a mean-field microkinetic model on RPBE//rev-vdW-DF2 (worse than guessing on published processes) run on thermal ALD of Rh on Rh(111) from Rh(cod)Cp, then (CH3)2NNH2, doses: 10 Pa for 2 s then 100 Pa for 10 s, with 5 s purges, cod: 1,5-cyclooctadiene (remark: this model missed its lab check; the model has no sink for the precursor's carbon, so any that stays limits growth; no growth of Rh; that may be false, as this functional puts deposition too far uphill) finished: net growth per cycle (GPC) of Rh at 100 °C = 0.00 atoms/nm², net growth per cycle (GPC) of Rh at 200 °C = 0.00 atoms/nm², net growth per cycle (GPC) of Rh at 300 °C = 0.00 atoms/nm², net growth per cycle (GPC) of Rh at 400 °C = 0.00 atoms/nm²